Simulation summary

Calculations on the protonolysis reaction ZrF4 + (CH3)2NNH2 → Zr(CH3N(CH3)NH)F3 + HF in the gas phase with PW6B95-D3(BJ)//ωB97X-D3(BJ) (remark: the same calculation in ωB97M-V missed its lab check on transition metals' reaction enthalpies) yield a ΔH of reaction at 298 K of 48.2 kJ mol⁻¹.
Calculations on the gas-phase ligand exchange MoHF5 + SiH4 → MoH2F4 + SiH3F with PW6B95-D3(BJ)//ωB97X-D3(BJ) (remark: not checked against measurements; a species has a lower, rearranged form) yield a ΔH of reaction at 298 K of -69.5 kJ mol⁻¹.